Simulation summary

DFT (PBEsol) predicts that HfFe4Zr (No. 216) (on the lattice of HfFe4Pd) has an elastic constant C44 of 94.53 GPa, a largest spin moment on one atom of 1.546 μB, a Poisson's ratio (Hill average) of 0.322, a longitudinal speed of sound in a polycrystal of 5.301 km/s, a transverse speed of sound in a polycrystal of 2.718 km/s and an elastic Debye temperature of 387.1 K.

r²SCAN+SOC predicts that Ba2Zn2Ge (No. 15) (on the lattice of Ba2Zn2Sn) (remark: doubtful) has a density of states within about 0.2 eV of the Fermi level of 0.620 states/eV per atom.

PET-OMAD-S (machine-learned potential) predicts that MgAg2SiTeSe3 (No. 8) (Cm order with 50% unlike pairs) has an energy relative to the Cm order with 67% unlike pairs of 78.00 meV/atom.

TASK gives pyrite-type platinum pernitride (-1.6% biaxial strain in the (001) plane) (remark: doubtful) a hole mass (harmonic mean over directions) of 0.246 m_e.